Computed values

## Cr₅V₄ in I4/mmm, (110) slab, 18.3 Å film
r2SCAN meta-GGA results
workfunction: 4.9 eV

## In₂Te in P3̄m1, (0001) slab, 11.0 Å film
DFT-LDA results
workfunction: 4.1 eV

## AlCoNb in Pnma, (010) slab, 3.9 Å film
HSEsol results
workfunction: 4.7 eV

## Mg5Bi in P-62m, (10-10) surface, 4.8 Å film
r2SCAN meta-GGA results
workfunction: 3.6 eV

## PdCuAl2 in Fm-3m, (110) surface, 12.7 Å film
HSE06 hybrid DFT results
workfunction: 4.8 eV

## AsIrSb, (001)-oriented film, about 9 Å thick (on the ordered crystal's own axes), with Bi for the outermost As
mBEEF results
workfunction: 4.6 eV

## Zr3C, (11-20) film, about 8 Å thick, with Ta for the outermost Zr
DFT (PBEsol) results
workfunction: 3.6 eV

## Al₂CoCuNi in P3m1, (112̄0) slab, 7.8 Å film
mBEEF results
workfunction: 4.7 eV

## PTeY₂ in P6₃/mmc, (112̄0) slab, 6.1 Å film
r2SCAN meta-GGA results
workfunction: 3.3 eV

## LaSnO in P4/nmm, (100) surface, 10.1 Å film
DFT-LDA results
workfunction: 3.0 eV

## HfIn₃Sc₂ in P4/mmm, (101) slab, 6.1 Å film
r2SCAN+D3(BJ)-ATM results
workfunction: 3.7 eV

## Mo₅V₄ in I4/mmm, (110) slab, 19.4 Å film
DFT (PBEsol) results
workfunction: 4.7 eV

## Mo₄Nb in I4/m, (100) slab, 3.5 Å film
DFT (PBEsol) results
workfunction: 4.3 eV

## Mg2Rh in I4/mmm, (110) surface, 11.2 Å film
v2-sregTM results
workfunction: 4.1 eV

## LaMgRu in P6̄2m, (101̄0) slab, 12.5 Å film
r2SCAN meta-GGA results
workfunction: 2.8 eV

## CaZnGe in P-62m, (10-10) surface, 17.9 Å film
DFT (PBEsol) results
workfunction: 2.9 eV